DFT results

We ran HSE on a substitutional Zn impurity at the Al site (Zn_Al) in amorphous lanthanum-aluminum-oxygen (20 at.% La, 20 at.% Al and 60 at.% O) (site-averaged) (remark: this method missed its lab check; a learned potential made the glass) and found that its vertical (Franck–Condon) 0 → -1 transition level above the VBM is 2.59 eV and its energy separation from the vertical 0 → -1 level up to the conduction band edge is 2.70 eV.

When amorphous Ge44As20Te36 is calculated with r2SCAN+rVV10 (remark: a learned potential made the glass), the harmonic vibrational heat capacity per unit mass at 500 K is 0.265 kJ/(kg K) and the harmonic vibrational heat capacity per unit mass at 600 K is 0.266 kJ/(kg K).

When amorphous Zr56P25Ir14Si5 is calculated with r²SCAN (remark: a learned potential made the glass; this method failed its lab check), the total thermal conductivity k (600 K) is 7.06 W m⁻¹ K⁻¹.

We ran r²SCAN on amorphous In65Sn15Zn14Si6 oxide (remark: a learned potential made the glass) and found that its static dielectric constant is 14.843.

We ran r2SCAN+rVV10 on a-La-Hf-O-N (cation ratio La:Hf = 59:41, N/(N+O) = 0.28) (remark: a learned potential made the glass) and found that its mean Born charge of Hf is 4.39 e, its mean Born charge of La is 4.14 e, its mean Born charge of N is -3.22 e and its mean Born charge of O is -2.69 e.

When amorphous La70Hf30 oxide is calculated with r2SCAN+rVV10 (remark: a learned potential made the glass; this method failed its lab check; its conductivities tend to be low), the AF thermal conductivity at 300 K is 0.750 W m⁻¹ K⁻¹ and the thermal diffusivity α at 300 K is 0.341 mm²/s.

We ran a learned potential on a-Al0.5Si0.29La0.21Ox and found that its mass density (ρ) is 3.582 g/cm³, its atomic number density ρ_0 is 73.945 atoms/nm³ and its average cation coordination is 4.809.

When amorphous Si77H23 at 2.113 g/cm³ is calculated with r2SCAN+rVV10 (remark: a learned potential made the glass), the P is 1.9 GPa.

When Se on Al's site in amorphous Al2O3 (mean over sites) is calculated with HSE (remark: this method missed its lab check; a learned potential made the glass; only 3 of 6 sites gave a value), the vertical (Franck–Condon) +1 → 0 transition level above the VBM is 5.39 eV and the energy separation from the vertical +1 → 0 level up to the conduction band edge is 0.03 eV.

When a-Si0.59P0.27Al0.14Ox is calculated with r2SCAN+rVV10 (remark: a learned potential made the glass), the Cahill-Pohl minimum thermal conductivity at 300 K is 1.0 W m⁻¹ K⁻¹, the Cahill-Pohl lower limit to the thermal conductivity at high T is 1.2 W m⁻¹ K⁻¹, the longitudinal speed of sound is 5.57 km/s and the shear wave velocity is 3.36 km/s.

We ran r2SCAN+rVV10 on a-B0.9N0.1:H (30 at.% H, ρ = 1.746 g/cm³) (remark: a learned potential made the glass; this method failed its lab check; its conductivities tend to be low) and found that its k_AF (T = 600 K) is 1.00 W m⁻¹ K⁻¹.

When holes trapped by the film itself in amorphous Ge2As3Se5 (mean over sites) is calculated with r²SCAN (remark: the same calculation in HSE06 missed its lab check; a learned potential made the glass), the (1+/2+) thermodynamic transition level above the valence band edge is 0.13 eV, the (0/1+) thermodynamic transition level above the valence band edge is 0.04 eV and the (0/2+) thermodynamic transition level above the valence band edge is 0.09 eV.